Within LAK + a wind-force scattering model, the vacancy-mediated Si self-diffusion jump in pentatungsten trisilicide (W$_{5}$Si$_{3}$) [I4/mcm] (3.33 Å jump between equivalent Si(8h) sites, fractional displacement (-0.16, -0.16, -0.5)) (remark: the same calculation in r2SCAN missed its lab check; its sign is often wrong in transition metals) is found to have a wind effective valence times resistivity, K, with the current parallel to the atomic jump (negative sign for a wind force along the electron flow) of 54 μΩ·cm.
Within r2SCAN + a wind-force scattering model, the hop of a single Nb impurity into an adjacent Al vacancy in aluminum (Al) [Fm$\bar{3}$m] (jump vector (0, 0.5, 0.5) in fractional coordinates, jump length 2.83 Å) (remark: this method missed its lab check) is found to have a wind effective valence times resistivity, K, with the current parallel to the atomic jump (negative sign for a wind force along the electron flow) of -1220 μΩ·cm.
The jump of one host Si atom into a neighboring Si vacancy in RhSi [Pnma] (3.09 Å jump with fractional vector 0, -1, 0) was studied in r2SCAN + a wind-force scattering model (remark: this method missed its lab check; may be far off, as the crystal has few carriers; its sign is often wrong in transition metals; the jump passes through an intermediate minimum), where its wind effective valence times resistivity, K, with the current parallel to the atomic jump (negative sign for a wind force along the electron flow) equals 61 μΩ·cm.
The vacancy-mediated Hf self-diffusion jump in AlHf [Cmcm] (jump vector (1, 0, 0) in fractional coordinates, jump length 3.25 Å) was studied in RPBE + a wind-force scattering model (remark: the same calculation in r2SCAN missed its lab check; its sign is often wrong in transition metals), where its wind effective valence times resistivity, K, with the current parallel to the atomic jump (negative sign for a wind force along the electron flow) equals 78 μΩ·cm.
The vacancy-mediated Al self-diffusion jump in Al$_{3}$Ni$_{5}$ [Cmmm] (migration between symmetry-equivalent Al sites at Wyckoff position 4j, jump length 3.31 Å, vector (0.5, 0.06, 0) in lattice coordinates, a < b setting) was studied in PBEsol + a wind-force scattering model (remark: the same calculation in r2SCAN missed its lab check; its sign is often wrong in transition metals), where its wind effective valence times resistivity, K, with the current parallel to the atomic jump (negative sign for a wind force along the electron flow) equals 78 μΩ·cm.
The hop of a single Ge impurity into an adjacent Nb vacancy in niobium (Nb) [Im$\bar{3}$m] (jump vector (0.5, 0.5, 0.5) in fractional coordinates, jump length 2.86 Å) was studied in RPBE + a wind-force scattering model (remark: the same calculation in r2SCAN missed its lab check; its sign is often wrong in transition metals), where its wind effective valence times resistivity, K, with the current parallel to the atomic jump (negative sign for a wind force along the electron flow) equals 74 μΩ·cm.
Within RPBE + a wind-force scattering model, the vacancy-mediated Al self-diffusion jump in Al$_{2}$La [Fd$\bar{3}$m] (jump vector (0, 0.25, 0.25) in fractional coordinates, jump length 2.88 Å) (remark: the same calculation in r2SCAN missed its lab check; may not be converged; its sign is often wrong in transition metals) is found to have a wind effective valence times resistivity, K, with the current parallel to the atomic jump (negative sign for a wind force along the electron flow) of -112 μΩ·cm.
Within r2SCAN + a wind-force scattering model, the vacancy-mediated Re self-diffusion jump in AlRe$_{2}$ [I4/mmm] (jump vector (0, 0, 0.34) in fractional coordinates, jump length 3.24 Å) (remark: this method missed its lab check; its sign is often wrong in transition metals) is found to have a wind effective valence times resistivity, K, with the current parallel to the atomic jump (negative sign for a wind force along the electron flow) of -734 μΩ·cm.
Within RPBE + a wind-force scattering model, the hop of a single Pd impurity into an adjacent Ru vacancy in ruthenium (Ru) [P6$_{3}$/mmc] (jump vector (0.33, 0.67, 0.5) in fractional coordinates, jump length 2.64 Å) (remark: the same calculation in r2SCAN missed its lab check; the calculated sign isn't robust; its sign is often wrong in transition metals) is found to have a wind effective valence times resistivity, K, with the current parallel to the atomic jump (negative sign for a wind force along the electron flow) of 11 μΩ·cm.
The hop of a single Hf impurity into an adjacent Rh vacancy in rhodium (Rh) [Fm$\bar{3}$m] (jump vector (0, 0.5, 0.5) in fractional coordinates, jump length 2.69 Å) was studied in LAK + a wind-force scattering model (remark: the same calculation in r2SCAN missed its lab check; its sign is often wrong in transition metals), where its wind effective valence times resistivity, K, with the current parallel to the atomic jump (negative sign for a wind force along the electron flow) equals 61 μΩ·cm.
The hop of a single Ga impurity into an adjacent Cu vacancy in copper (Cu) [Fm$\bar{3}$m] (jump vector (0, 0.5, 0.5) in fractional coordinates, jump length 2.53 Å) was studied in LAK + a wind-force scattering model (remark: the same calculation in r2SCAN missed its lab check), where its wind effective valence times resistivity, K, with the current parallel to the atomic jump (negative sign for a wind force along the electron flow) equals -198 μΩ·cm.
Within r2SCAN + a wind-force scattering model, the vacancy-mediated Ni self-diffusion jump in nickel monoaluminide (NiAl) [Pm$\bar{3}$m] (jump vector (1, 0, 0) in fractional coordinates, jump length 2.86 Å) (remark: this method missed its lab check; its sign is often wrong in transition metals) is found to have a wind effective valence times resistivity, K, with the current parallel to the atomic jump (negative sign for a wind force along the electron flow) of -150 μΩ·cm.